DFT results

δ′-NbN, ε_biax = -0.5% in the (11-20) plane; mBEEF; calculated VBM–CBM gap 0.0 eV; vs measured: unstrained NbN (δ, cubic, Fm-3m): band gap = 0 eV (a metal, no gap)
Cd2MnI6 (P-31m); r2SCAN+rVV10; calculated VBM–CBM gap 2.2 eV
In2Ga3AlNP5 (Cm); HSE06 hybrid DFT; calculated VBM–CBM gap 0.5 eV
ScZrRhCu (F-43m), ε_biax = +2.25% in the (001) plane; GGA-PBEsol; calculated VBM–CBM gap 0.0 eV